{"compound": "NaAsS2", "space_group": "P21/c", "method": "r2SCAN", "density [g cm⁻³]": 2.84, "energy above the convex hull of competing phases [meV per atom]": -40, "atomisation energy per atom [eV per atom]": 3.18, "measured": "density 2.86 g/cm³ (monoclinic, directly measured density)"}
{"compound": "rhombohedral gadolinium oxyfluoride", "method": "r2SCAN", "density [g cm⁻³]": 7.70, "energy above the convex hull of competing phases [meV per atom]": -43, "atomisation energy per atom [eV per atom]": 6.69, "measured": "GdOF (phase not stated): density 7.67 g/cm³"}
{"compound": "cubic TiSrBaGeO6", "space_group": "F-43m", "method": "r2SCAN", "density [g cm⁻³]": 6.16, "energy above the convex hull of competing phases [meV per atom]": 49, "atomisation energy per atom [eV per atom]": 5.87}
{"compound": "rhombohedral HfOS (hafnium oxysulfide)", "space_group": "R-3m", "method": "r2SCAN", "density [g cm⁻³]": 7.32, "energy above the convex hull of competing phases [meV per atom]": 59, "atomisation energy per atom [eV per atom]": 6.80}